Sn3Pb3S2Te4 in Pm by MACE-MPA-0 (machine-learned potential) => G<sub>VRH</sub> 13.28 GPa, VRH Young's modulus 34.87 GPa, polycrystalline Poisson's ratio ν (Hill average) 0.313, longitudinal sound velocity v<sub>l</sub> (polycrystalline) 2.691 km/s, transverse acoustic velocity v<sub>T</sub> in polycrystalline form 1.404 km/s, elastic Debye temperature θ<sub>D</sub> 147.5 K